First-principles data

bond-switching model of amorphous SiO2 at normal density, one NH3 molecule, single-cell bottleneck in a ring containing 9 silicon and 9 oxygen atoms, center-to-nearest-atom distance 2.46 Å in the pristine glass, closest approach 2.33 Å between H and O, evaluated at the transition state
functional: r²SCAN+rVV10
remark: the glass is a bond-switching model
harmonic wavenumber of the guest with the glass held still (highest mode): 3570 cm-1
harmonic wavenumber of the guest with the glass held still (2nd highest mode): 3560 cm-1
harmonic wavenumber of the guest with the glass held still (3rd highest mode): 3450 cm-1
harmonic wavenumber of the guest with the glass held still (4th highest mode): 1660 cm-1
harmonic wavenumber of the guest with the glass held still (5th highest mode): 1640 cm-1
harmonic wavenumber of the guest with the glass held still (6th highest mode): 1150 cm-1

OSG (SiCOH) with two methyl groups per three Si atoms (modeled as Si27C18O45H54), one HCl molecule, at the transition state in the bottleneck of one simulation cell, centered 1.64 Å from the nearest atom of the unperturbed glass, shortest contact H···O 1.78 Å
functional: r²SCAN+rVV10
remark: the glass is a bond-switching model; what the saddle joins is unconfirmed; one of the path's saddles is unconfirmed, so the barrier may be too low; a lower path may be missing; the top is approximate, as no saddle converged
harmonic wavenumber of the guest with the glass held still (highest mode): 2530 cm-1
harmonic wavenumber of the guest with the glass held still (2nd highest mode): 600 cm-1
harmonic wavenumber of the guest with the glass held still (3rd highest mode): 460 cm-1
harmonic wavenumber of the guest with the glass held still (4th highest mode): 150 cm-1
harmonic wavenumber of the guest with the glass held still (5th highest mode): 100 cm-1